{"compound": "O vacancy in the near-interface region of the SiO2/4H-SiC stack with polar interfaces, model 3", "system": "1.9 Å into the amorphous SiO2 from interface 1, the Si face, (0001), of 4H-SiC against SiO2, total charge 0, reaction: Si-Si + H2 → Si-H + H-Si", "method": "r²SCAN + transition-state theory with a kT/h prefactor", "remark": "one path at one site in one model; not checked against measurements", "log10 of the backward rate constant in s⁻¹, including ZPE correction, at 125 °C": -18.5, "log10 of the backward rate constant in s⁻¹, including ZPE correction, at 400 °C": -5.4}
{"compound": "amorphous Al2O3 surface with OH at an areal density of 7.2 nm⁻²", "system": "surface Al atom (bonded to 4 O, and to N of the adsorbate; 1.7 Å below the adsorbate-free surface's top heavy atom) beside intact adsorbed SiH2(NEt2)2, adsorbate coverage of 0.45 per nm²", "method": "r²SCAN ΔSCF on r²SCAN+rVV10 geometries", "remark": "its lab check passed, but had no case like this; one small patch, and a learned potential made the glass; the surface is metastable, as it has a lower form; its calibration, in a metal, may not carry over", "Al 2p3/2 binding energy (referenced to the vacuum level of the adsorbate-free surface, calibrated to one measured line) [eV]": 79.78}
{"compound": "hydroxylated monoclinic ZrO2(001), with 7.5 bridging OH per nm²", "system": "surface O atom (bonded to H and 2 Zr; accepting an H bond from O, donating an H bond to O; 0.2 Å below the adsorbate-free surface's top heavy atom) beside reacted acetylacetone (enol) (split into C5H7O2 (on Zr) and H (on O)), coverage 0.93 per nm²", "method": "r²SCAN ΔSCF on r²SCAN+rVV10 geometries", "remark": "its lab check passed, but had no case like this; other products may be lower", "O 1s binding energy (referenced to the vacuum level of the adsorbate-free surface, calibrated to one measured line) [eV]": 536.03, "O 1s chemical shift referenced to the substrate's own O 1s line [eV]": 1.01, "initial-state contribution to the substrate-referenced oxygen 1s binding-energy shift [eV]": 0.22, "final-state term of ΔEB(O 1s) relative to the substrate peak [eV]": 0.79}
{"compound": "amorphous In-Zn mixed oxide with a molar In-to-Zn ratio of 1:1", "system": "O atom (bonded to 2 In and 2 Zn; 3.35 Å from the defect) (the higher in shift of 2 such) at an O vacancy (charge 0; the missing O was bonded to 1 In and 2 Zn; nearest metals Zn at 1.7 Å, In at 1.8 Å, Zn at 2.3 Å, Zn at 3.4 Å and Zn at 3.5 Å)", "method": "DFT-r2SCAN", "remark": "not checked against measurements; a learned potential made the glass; the structure isn't a minimum in HSE06; with the core hole its sign may differ", "initial-state contribution to the O 1s binding energy shift from the average over O atoms in the defect-free film [eV]": 0.34, "change in the atom's initial-state O 1s binding energy on introducing the defect [eV]": 0.17}
{"compound": "4H-SiC", "space_group": "P63mc", "system": "vanadium (V, which isn't a vacancy) on Si's site next to interstitial H, on the quasi-cubic site of Si, net spin 1 μB at charge -1 and 2 μB at charge -2", "method": "DD-r²SCAN", "ΔQ (-1/-2) [amu^½ Å]": 0.61, "largest atomic displacement between the -1 and -2 charge states [Å]": 0.06}
{"compound": "clean Ir(111) surface", "system": "band of the symmetric Si-C stretch of CH3 bonded to Si (one mode per cell) at the reacting site before the step SiMe3* → SiMe2* + Me* (earlier: SiMe3(NMe2) dissociates at its bond to NMe2), slab model with a cell area of 1.0 nm²", "method": "r²SCAN+rVV10", "remark": "such values missed their lab check in r2SCAN+rVV10", "harmonic frequency [cm-1]": 617, "harmonic vibrational frequency upon H-to-D isotopic substitution [cm-1]": 554}
{"compound": "CoSi", "space_group": "P213", "system": "B trapped at a vacancy of Co, B next to 3 Co and 4 Si, including the vacancy's formation, B taken from B2H6 with release of H2, removed Co referred to the pure element", "method": "r²SCAN+rVV10 on rescaled r²SCAN geometries", "remark": "not checked against measurements", "heat of solution without zero-point correction [eV]": 3.86, "ΔE_sol (with r2SCAN ZPE correction) [eV]": 3.49}
{"compound": "diffusion of the pair of substitutional Ta and a vacancy on Al sites along the Σ5 (310)[001] symmetric tilt grain boundary in L12 Al3Sc", "method": "RPBE", "remark": "not checked against measurements", "migration energy barrier in the [001] direction [eV]": 1.95, "migration energy barrier in the [1-30] direction [eV]": 3.57, "minimum migration barrier over directions, relative to the bulk value [eV]": 0.43, "migration barrier in the easiest direction minus the bulk's, plus the segregation energy [eV]": -1.77}
{"compound": "germanium interfacial diffusion at the coincidence-lattice interface of Ir(111) against O-terminated SiO2 α-quartz (0001)", "system": "13:4 heterointerface supercell, azimuthal angle 13.9°, misfit strain of -0.4% and -0.4% accommodated in SiO2", "method": "RPBE", "remark": "the same calculation in r2SCAN missed its lab check; an idealized interface", "Em(Ge_Ir–V_Ir) along [-101] [eV]": 2.41, "Em(Ge_Ir–V_Ir) along [1-21] [eV]": 2.41}
{"compound": "wurtzite zinc monoxide", "space_group": "P6_3mc", "system": "Al-vacancy pair (Al_Zn–V_Zn), charge -1, C1 symmetry, local vibrational mode: the 7th highest of 7 found about its light atoms, in a phonon gap", "method": "DFT-r2SCAN", "remark": "the defect has a further local mode, which wasn't calculated", "angle of the mode eigenvector to the crystallographic c axis at the defect's aluminum atom [°]": 28}
{"compound": "bare Ge(100) in the p(2×2) buckled-dimer reconstruction", "system": "surface Ge atom (bonded to 3 Ge, and to N of the adsorbate; 0.5 Å below the adsorbate-free surface's top heavy atom; one of 3 alike) beside the adsorbed product of the step Sn(NMe2)4 → Sn(NMe2)3* + NMe2*, adsorbate coverage of 0.78 per nm²", "method": "r²SCAN+rVV10", "remark": "the product may have lower forms", "minimum Ge–Ge bond length [Å]": 2.46, "length of the longest germanium–germanium bond [Å]": 2.52, "surface–adsorbate Ge–N bond length [Å]": 2.04}
{"compound": "SiI3OCH3 adsorbed on Si-terminated HfSi(210) (axes b < c < a)", "method": "detailed balance with unit sticking on r²SCAN+rVV10//rev-vdW-DF2", "remark": "the same calculation in rev-vdW-DF2 missed its lab check on binding energies; an adsorbate has partly split; some starts fell apart, so it may be short-lived", "log10 of the rate constant for desorption in s⁻¹ at 200 °C": -9.8, "log10 of the rate constant for desorption in s⁻¹ at 300 °C": -5.2, "log10 of the rate constant for desorption in s⁻¹ at 400 °C": -2.0}